First-principles data

monoclinic TlZrS2F (space group P21/m, monoclinic) by r2SCAN => me* along b 0.40 m₀, effective electron mass at 3° to the c direction 1.7 m₀, CB effective mass me* at 3° from the a* direction 23 m₀
trigonal Ti2PdBi (space group P-3m1, trigonal) by r²SCAN+rVV10 => bismuth 6p occupation number per atom 3.5, centre of gravity of the occupied Bi 6p states with respect to the Fermi energy -2.39 eV
Ca4ZnIn (space group C2/c) by r2SCAN => magnitude of e²qQ/h at the In site 123 MHz, maximum indium nuclear quadrupole resonance (NQR) frequency 19.0 MHz
monoclinic Tl2OsBr4Cl2 (space group C2/m, monoclinic) by r²SCAN+rVV10 => net magnetization 0.0 μB per atom
tetragonal Y4ScCu5 (space group P4/mmm, tetragonal) by r2SCAN => average Y Bader charge 1.50 e, average Sc Bader charge 1.49 e, average Cu Bader charge -1.50 e
orthorhombic BaRuN3 (space group Cmcm, orthorhombic) by r2SCAN => ħω_p 3.14 eV, rms Fermi velocity ⟨v_F²⟩^(1/2) 4.51 ×10⁵ m/s, product of resistivity and mean free path 23.8 ×10⁻¹⁶ Ω m², ωp,min 1.03 eV, Drude plasma energy (maximum over directions) 3.89 eV, ρλ product along the best axis 16.0 ×10⁻¹⁶ Ω m²
tetragonal FePt5As (space group P4/mmm, tetragonal) by r2SCAN => largest sphere-integrated spin magnetic moment 3.69 Bohr magnetons
triclinic PbHCl3 (space group P-1, triclinic) by r²SCAN+rVV10 => ΔEf -1.1 eV atom⁻¹
Ca6AuIn2 (space group P42/mnm) by r2SCAN => bare Drude plasma energy 1.74 eV, unscreened plasma energy (minimum over polarisation directions) 1.30 eV, position of the lowest plasmon resonance 10.45 eV, localized surface plasmon resonance quality factor −ε1/ε2 at 633 nm 0.84, solar absorptance of an opaque sample 34 %, visible light transmittance of a 10 nm film 39 %
hexagonal RbPtP (space group P-6m2, hexagonal) by r²SCAN+rVV10 => reflectivity at 450 nm 56 %, reflectivity at 550 nm 60 %, reflectivity at 633 nm 58 %, reflectivity at 650 nm 57 %
LaYO2Br2 (space group P4mm) by r²SCAN+rVV10 => oxygen 2p occupation number per atom 4.8, band center ε_2p − E_VBM of occupied O states -1.74 eV, bromine 4p occupation number per atom 5.4, band center ε_4p − E_VBM of occupied Br states -1.45 eV
tetragonal Sr2Ir3CuSn4 (space group P-4m2, tetragonal) by r2SCAN => ρλ product along the least favorable axis 41.9 ×10⁻¹⁶ Ω m²
CsKPdTe2 (space group Imm2) by r²SCAN+rVV10 => cesium 5p occupation number per atom 6.0, band center ε_5p − E_VBM of occupied Cs states -8.80 eV, potassium 3p occupation number per atom 6.0, band center ε_3p − E_VBM of occupied K states -14.63 eV, palladium 4d occupation number per atom 9.3, band center ε_4d − E_VBM of occupied Pd states -2.41 eV
monoclinic Mg2TiTaN4 (space group P2/m, monoclinic) by r2SCAN => Vzz at the Ti nucleus -1.10 ×10²¹ V/m², ηQ(Ti) 0.51, magnitude of e²qQ/h at the Ti site 6.57 MHz, maximum titanium nuclear quadrupole resonance (NQR) frequency 1.37 MHz, Vzz at the Ta nucleus -5.28 ×10²¹ V/m², ηQ(Ta) 0.75
tetragonal MgInAlO4 (space group P4122, tetragonal) by r2SCAN => energy above the convex hull 26 meV/atom, cohesive energy 5.41 eV atom⁻¹, crystal density 5.05 g/cc
double perovskite LiPr2RuO6 by r2SCAN (remark: 4f levels left out) => energy above the convex hull 0.0 meV/atom, crystal density 6.63 g/cc, total mag. moment w/o 4f contribution 0.00 μB per formula unit